Simulation summary

| Compound | Symmetry | System | Functional | Result |
|---|---|---|---|---|
| MgCdZn<sub>2</sub>Se<sub>4</sub> | Cm | - | GLLB-SC | directionally averaged hole effective mass (harmonic mean) 0.365 mₑ |
| ordered WTe<sub>0.5</sub>Se<sub>1.5</sub> | - | 2D form | optB88-vdW | directionally averaged hole effective mass (harmonic mean) 0.473 mₑ |
| Ga3Al3Sb4As2 | Pmm2 | - | r2SCAN meta-GGA | directionally averaged hole effective mass (harmonic mean) 0.143 mₑ |
| SnSi5Ge6 | C2 | - | GGA-PBE | directionally averaged hole effective mass (harmonic mean) 0.104 mₑ; modulus of rigidity (Hill average) 50.55 GPa; E<sub>VRH</sub> 121.2 GPa; Poisson's ratio (Voigt–Reuss–Hill average) 0.199; estimated Vickers hardness (empirical correlation) 7.633 GPa |